DFT results

Calculations on a Ga atom (bonded to 4 O at 1.84 to 1.86 Å) in amorphous InGaZnO4 of low density (5.24 g/cm³) (defect-free, quenched sample 4) with HSE06 on r2SCAN geometries (remark: such values missed their lab check; a learned potential made the glass) yield a ⁷¹Ga NMR quadrupolar coupling parameter C_Q of 8.5 MHz.